Simulation summary

rutile titania, Ru atom occupying a Ti lattice site, charge 0, spin 1, about D2h symmetry, nucleus: Ti with 6 O at 1.91 to 1.99 Å, 3.59 Å from the atom with the most spin, mean of 4 alike by DD-PBE0 on HSE06 geometries (remark: hardly checked against measurements for such a metal) => ⁴⁷Ti isotropic hyperfine coupling constant -0.40 MHz, ⁴⁷Ti anisotropic hyperfine coupling b (A∥ = a + 2b) -0.28 MHz
monoclinic hafnia, In-Ti pair (In_Hf–Ti_Hf), charge 0, spin 1/2, about C1 symmetry, nucleus: Ti with 7 O at 1.89 to 2.27 Å, part of the defect, 2.05 Å from the atom with the most spin by r²SCAN on HSE06 geometries (remark: transition-metal guests' couplings missed their lab check; a lower, rearranged state exists; much of the isotropic part may be the PAW potential's error; the orbital term is left out, and may be large; in a test radical the isotropic part was over 25% off the all-electron value) => ⁴⁷Ti isotropic hyperfine coupling constant 5.53 MHz